Simulation summary

Calculations on the aqueous conversion of [Sn(HPO4)(OH)2]²⁻ (trigonal pyramidal, singlet, ligand bound by 1 phosphoryl O, protonated at phosphoryl O) to [Sn(PO4)(OH)]²⁻ (trigonal pyramidal, singlet, ligand bound by 2 phosphoryl O) (balanced by liquid water; ligand, in any protonation state: phosphate) with r²SCAN-D4/SMD//B3LYP-D4 with no outer waters (remark: not checked against measurements) yield a ΔG° at 25 °C of 11.6 kJ/mol.
Calculations on an isolated pair of neutral Rb and Hg atoms (lowest electronic state found, the interaction energy over the bare nuclei's repulsion) with scalar-relativistic r²SCAN (remark: not checked against measurements) yield a screening function Φ(R = 1.4 Å) of 0.00167, a screening function Φ(R = 1.5 Å) of 0.00124, a screening function Φ(R = 1.6 Å) of 0.000928, a screening function Φ(R = 1.8 Å) of 0.000537, a screening function Φ(R = 2 Å) of 0.000322 and a screening function Φ(R = 2.2 Å) of 0.000198.
Calculations on diffusion of the interstitial C along the Σ5 (210)[001] symmetric tilt grain boundary in CsCl-type NiAl with PBEsol (remark: not checked against measurements) yield a ΔE_seg (reference: same defect in bulk NiAl, negative = segregation favored) of -1.86 eV.
With rev-vdW-DF2, we obtain for the conversion of surface-bound Me-amd and CH3OH into surface-bound HMe-amd and CH3O on ruthenium (10-11) (HMe-amd: N,N'-dimethylacetamidine, Me-amd: N,N'-dimethylacetamidinate) a length of the breaking O-H bond in the transition state of 1.16 angstrom, a d_TS(N-H), forming bond of 1.35 angstrom, an abs(ν_imag) at the TS, rigid slab of 657 1/cm, a total net Bader charge of the adsorbed species in the TS geometry of -0.71 e and a zero-point energy contribution to the forward activation barrier of -0.12 eV.
With HISS + one-dimensional multiphonon theory with HSE06 coupling, we obtain for Se_O in alpha-Al2O3 in #167 (spin state with total moment 1 μB for defect charge +3 and 0 μB for defect charge +2, metastable form of the defect at charge +3) (remark: one charge is never the lowest (negative U); the repulsion is overstated; such values missed their lab check badly, and real capture can be far faster) a σ_p (direct multiphonon, 300 K, q = +2) of 7.2e-20 cm².
Calculations on the reaction Mo((CH3)3CN)2Cl2(g) + 2 SiH(CH3)3(g) → Mo(s) + 2 SiCl(CH3)3(g) + 2 CH3C(CH2)CH3(g) + 2 H2(g) + N2(g) with ωB97M(2) with measured sublimation enthalpies (remark: the same calculation in ωB97M-V missed its lab check) yield an enthalpy of reaction at 298 K of -0.30 eV.
With LAK on r²SCAN geometries, we obtain for an O atom (bonded to 1 In, 1 Ga and 1 Zn at 1.79 to 2.06 Å) in a-InGaZnO4 at a low density of 5.53 g/cm³ (defect-free quenched configuration #7) (remark: such values missed their lab check; a learned potential made the glass) an electric quadrupole coupling constant C_Q of the O-17 nucleus of 4.92 MHz.
Calculations on a bilayer of H-MoSTe (S-Mo-Te from the bottom) on WSe2 sliding from AbA BcB to AbA CaC stacking (registry given bottom first, anions in caps, strained to a shared lattice constant a) with LDA (remark: not checked against measurements) yield an in-plane lattice constant of 3.271 angstrom, a change in the electrostatic potential step (top vacuum minus bottom vacuum) of 194.1 mV, a switchable 2D sheet polarization (half the size of the change in dipole per area normal to the plane) of 0.859 pC/m, a sliding barrier (out of AbA BcB stacking) of 29.01 meV per unit cell, a sliding barrier per area (out of AbA BcB stacking) of 3.130 meV/Å² and a sliding energy barrier from AbA CaC stacking of 14.94 meV per unit cell.
With HSE06-D3(BJ)//r²SCAN+rVV10 with a CCSD(T) cluster correction, we obtain for the reaction SiH3(g) + Cl* → SiH3Cl(g) (abstraction by a radical) at a surface Si atom on Cl-covered Si(110) (1.25 nm² cell) (remark: not checked against measurements; includes the strain of a crowded layer) an E_ads of the unreacted molecule (negative = bound) of -0.17 eV, an E_rxn (separated products vs. separated reactants) of -1.06 eV, an energy of reaction from isolated reactants to adsorbed products, before any product desorbs of -1.37 eV and an energy required to desorb the gaseous product of 0.32 eV.
With r²SCAN+rVV10//rev-vdW-DF2, we obtain for the reaction AlH(CH3)2F* → AlH(CH3)F* + CH3* on Al-terminated Al3Ti(110) (remark: this method puts whole depositions too far uphill) a reaction energy with each species adsorbed separately of -0.08 eV.
Calculations on wurtzite Ga0.75Sc0.25N alloyed with B at 8.33% of the cation sites (σ = 0, Ga32Sc12B4N48 SQS (one configuration), homogeneous P reversal, wurtzite → h-BN-like → inverted wurtzite) with PBEsol (remark: not checked against measurements) yield a ferroelectric switching barrier of 236.6 meV per formula unit and an energy of the polarization-reversed state with respect to the starting state, for a fixed dopant arrangement of 1.2 meV per formula unit.
With HSE06 ΔSCF on r²SCAN geometries, we obtain for an In atom (with a share of the trapped electrons; neighbours O at 2.20, 2.21, 2.23 and 2.23 Å; nearest metal In at 2.99 Å; 1.8 Å from the defect) at an O vacancy (charge 0; the missing O was bonded to 4 In; nearest metals In at 1.8 Å, In at 2.2 Å, In at 2.3 Å, In at 2.5 Å and In at 3.7 Å) in amorphous InGaZnO_x (In/Ga/Zn molar ratio 5/1/3) (remark: not checked against measurements; a learned potential made the glass) an In 3d binding energy relative to the average for indium in the defect-free film of -0.55 eV.
With HSE06, we obtain for Sn_B defect in a freestanding h-BN monolayer (remark: depends on the cell's size; not checked against measurements) a formation energy when neutral (from α-Sn and α-B) of 6.14 eV.
Calculations on gaseous InCl(NMe3) (name: chloro(trimethylamine)indium) with binary-encounter-Bethe (BEB) theory on Hartree-Fock orbitals with an ωB97M-V threshold (remark: not checked against measurements) yield a total electron-impact ionization cross section at the peak of 17.7 Å² and an incident electron energy at maximum ionization cross section of 74 eV.
With RPBE at r²SCAN's lattice, we obtain for N_O in wurtzite ZnO (charge 0, Cs but nearly C3v symmetry, atom: the defect's N, with 4 Zn as neighbours) an ω_E (stiffest axis, all other atoms clamped) of 543 1/cm.
With PBEsol on rescaled r²SCAN geometries, we obtain for an unsupported 0.69-nm-thick nanosheet with (111) faces, made of Al in #225 (3 layers of atoms, upper face decorated with ordered oxygen adatoms (7.3 nm⁻²), J ∥ [10-1], T = 300 K) (remark: not checked against measurements) a conductance per unit width in the ballistic limit of 6.01 G₀/nm, an area-normalized ballistic conductance of 0.669 ×10¹⁵ S/m², a conductance per unit cross section relative to bulk in the ballistic limit of 0.460, an electrical conductivity normalized to the bulk value for the same constant relaxation time of 0.258 and a ballistic conductance normalized to the clean-film value in the same crystallographic direction of 0.543.
Calculations on the reaction Ru(tmm)(CO)3 → Ru(tmm)(CO)2* + CO (Ru(tmm)(CO)3 = tricarbonyl(trimethylenemethane)ruthenium) at a full inhibitor layer of benzoic acid (bound by PhCOOH + NH2* → C7H5O2* + NH3; 4.3 per nm²), less one molecule per cell, on amorphous Si3N4 with surface densities of 4.3 NH2 and 4.3 NH per nm² (in-plane cell area 1.16 nm², pressure of the gas 10 Pa) with transition-state theory on ωB97M-V//r²SCAN+rVV10 (remark: not checked against measurements; a higher saddle may lie on the way; from a constrained structure, not a true saddle; its edge-sharing tetrahedra may be unusually reactive; one patch of a glass that a learned potential made; the slab has a lower form; with estimated vibrations) yield a log10(k/s⁻¹) from the adsorbed state at 250 °C of -13.5.
Calculations on bis(cyclopentadienyl)dimethylhafnium adsorbed on a full inhibitor layer of pyridine (bound by pyridine → C5H4N* + ½ H2; 4.7 per nm²), less one molecule per cell, on W (110), bare (in-plane cell area 1.48 nm², pressure of the gas 10 Pa) with transition-state theory on rev-vdW-DF2//r²SCAN+rVV10 (remark: not checked against measurements; with estimated vibrations) yield a log10 of the equilibrium fractional coverage by the intact molecule at 250 °C, ignoring reactions of -4.8.
With ωB97M-V//ωB97X-D3(BJ), we obtain for the NH2⁻ + VO(NH2) fragmentation channel in DEA to gaseous VO(NH2)2 (remark: not checked against measurements; unsure, as CCSD(T) disagrees) a thermodynamic threshold energy at 0 K of 3.29 eV.
Calculations on the reaction O-MoCl4* + H2O → O-MoCl3(OH)* + HCl (co-reactant's ligand exchange; following O-H* + MoCl5 → O-MoCl4* + HCl; the grafted Mo is bonded to two O of the surface) on hydroxylated monoclinic HfO2(-111) with 2.3 terminal and 2.3 bridging OH/nm² (1.31 nm² supercell) with rev-vdW-DF2//r²SCAN+rVV10 (remark: not checked against measurements) yield an E_ads of the unreacted molecule (negative = bound) of -1.27 eV, an E_rxn (separated products vs. separated reactants) of 0.41 eV, an overall reaction energy at the best site found, separated reactants to separated products of -0.10 eV, an energy of reaction from isolated reactants to adsorbed products, before any product desorbs of 0.14 eV and an energy required to desorb the gaseous product of 0.27 eV.
Calculations on Pd2Ga in #62 (r2SCAN-relaxed structure, b < a < c) with HSE06 yield an a-axis ρ₀λ figure of merit in the constant-mean-free-path approximation of 21.3 ×10⁻¹⁶ Ω m², a ρλ along the b axis at constant λ of 11.3 ×10⁻¹⁶ Ω m², a ρ₀λ product along c (constant mean free path approximation) of 10.7 ×10⁻¹⁶ Ω m² and a product of bulk resistivity and electron mean free path ρ_0λ (constant λ, conductivity averaged over directions) of 13.1 ×10⁻¹⁶ Ω m².
Calculations on a C atom (bonded to 3 H and C; one of 3 alike) of intact adsorbed AlEt3 on hydroxylated α-quartz SiO2(0001) (9.7 geminal OH/nm²) (θ = 0.70 nm⁻²) with PBEsol ΔSCF on r²SCAN+rVV10 geometries (remark: its lab check passed, but had no case like this) yield a C 1s binding energy (referenced to the vacuum level of the adsorbate-free surface, calibrated to one measured line) of 289.45 eV.
With transition-state theory on HSE06-D3(BJ)//r²SCAN+rVV10, we obtain for (cyclopentadienyl)trimethoxohafnium adsorbed on hydroxylated m-ZrO2(-111) with 4.5 bridging OH/nm² (surface cell area 1.33 nm²) (remark: not checked against measurements; includes a rearrangement of the surface) an Arrhenius activation energy E_a,des for desorption of the intact molecule, T = 250 °C of 3.63 eV, a common logarithm of k_des in s⁻¹ for the molecularly adsorbed species leaving intact at 150 °C of -19.5, a common logarithm of k_des in s⁻¹ for the molecularly adsorbed species leaving intact at 250 °C of -11.2, a common logarithm of k_des in s⁻¹ for the molecularly adsorbed species leaving intact at 350 °C of -5.6 and a common logarithm of k_des in s⁻¹ for the molecularly adsorbed species leaving intact at 450 °C of -1.5.
Calculations on Ta_i in cubic BAs in #216 (in the q = +1 charge state) with PBEsol (remark: from a small supercell, whose images affect the defect strongly) yield a Ta–As distance (4th to 6th nearest As atoms) of 2.63 angstrom and a bond-stretching force constant k between Ta and its 4th through 6th closest As atoms of 8.1 eV/Å².
Calculations on the gas-phase reaction GeH3Et → GeH3 + Et with PBE0-D3(BJ) yield a length of the Ge-C bond to the dissociating ligand before dissociation of 1.953 angstrom, a total Wiberg-Mayer bond order to the dissociating ligand of 0.94, a relaxed force constant of the cleaved bond, before cleavage of 254 N/m, a net charge on the dissociating ligand in the undissociated reactant from Bader analysis of -0.33 e and a D_e (frozen fragment geometries) of 351 kJ/mol.
With rev-vdW-DF2, we obtain for the step SiCH3(ad) + H(ad) → CH4(ad) + Si(ad) on the Ni termination of δ-Ni2Si(100) in the b < a < c cell setting (remark: this method missed its lab check) an E_a relative to separately adsorbed reactants of 2.02 eV.
Calculations on the H⁻ + SiHF2⁺ ion-pair channel of gas-phase SiH2F2 under electron impact with CCSD(T)//ωB97X-D3(BJ) (remark: not checked against measurements) yield a thermodynamic threshold energy at 0 K of 11.74 eV.
Calculations on B2 ScRu in Pm-3m with RPBE (remark: not checked against measurements) yield a ρ₀ × λ, isotropic constant electron mean free path of 6.45 ×10⁻¹⁶ Ω m².
With HSE06 on HSE06+D3(BJ) geometries, we obtain for an Al atom (bonded to 4 O at 1.74 to 1.78 Å; 6.4 Å into the amorphous Al2O3 from the interface) in a stack of amorphous-Al2O3/SnO(001) stack (remark: one small model of the interface) a ground-state IAO charge of Al of 1.34 e.
Calculations on Cl_i defect in amorphous In-Ga-Zn oxide, cation ratio In:Ga:Zn = 1:3:2 (at a site where it rests at charge -1 as a chloride ion, with Cl bonded to Ga at 2.42 Å, In at 2.70 Å, Zn at 2.78 Å, Fermi level at the conduction band minimum, against ½Cl2) with HSE06 (remark: a learned potential made the glass; not checked against measurements; one site in one model) yield a formation energy at charge -1 of -0.99 eV.
Calculations on gaseous MoCp(CO)(NO) (name: carbonyl(cyclopentadienyl)(nitrosyl)molybdenum) with ωB97M-V//ωB97X-D3(BJ) yield a lowest-energy spin multiplicity of 1.
With TASK, we obtain for interstitial O near the interface of amorphous HfO2 on amorphous SiO2 (1.8 Å into the amorphous HfO2 from interface 2, bonded to 4 Hf at charge +2, bonded to 2 Hf + 1 Si at charge -2) (remark: one site in one model; includes a wider rearrangement of the stack; the defect moves or rebonds away from this site; not converged with the cell's size; the same calculation in HSE06 missed its lab check) a Hubbard U of the defect level, U_eff, with q = +1 as the middle charge state of -0.38 eV and a Hubbard U of the defect level, U_eff, with q = 0 as the middle charge state of 0.54 eV.